Simulation summary

r2SCAN+rVV10 predicts that an adsorbed Mg_5 cluster on the clean (001) surface of C54-type TiSi₂ (lowest heaped or upright form) (remark: the thin slab distorts; the surface is metastable, as it has a lower form) has a shortest intracluster Mg–Mg distance of 2.94 angstrom, a nearest-neighbour distance to surface Si of 2.61 angstrom, a total Hirshfeld spin moment of the cluster of 0.0 μB and an E_adh, frozen free-cluster reference (positive = bound) of 6.57 eV.
r2SCAN+rVV10 predicts that a Mg cluster of 2 atoms on the Si(111) surface, each top Si site bearing a single CH₃ (lowest flat-lying form) has a shortest intracluster Mg–Mg distance of 3.45 angstrom, a nearest-neighbour distance to surface H of 3.44 angstrom, a q_B(cluster) of 0.09 e, a total Hirshfeld spin moment of the cluster of 0.0 μB and an E_adh, frozen free-cluster reference (positive = bound) of 0.24 eV.